Calculated properties

At the r²SCAN level, zirconium boride (ZrB₂) (space group P6/mmm, no. 191) (AlB₂-type crystal, [0001] shear loading on (112̄0), cell otherwise free to relax) (remark: not checked against measurements; in r2SCAN an instability sets in before the peak) shows an engineering shear strain γ_m corresponding to the stress maximum of 28 %.
According to RPBE, AlN (space group P63mc) (wurtzite structure, in shear on (0001) along [1-100], other stresses relaxed) (remark: not checked against measurements) has an engineering shear strain γ_m corresponding to the stress maximum of 28 %.
At the RPBE level, intermetallic Al₃Sc (space group Pm3̄m, no. 221) (L12 structure, in shear on (111) along [11-2], other stresses relaxed) (remark: not checked against measurements) shows an engineering shear strain γ_m corresponding to the stress maximum of 21 %.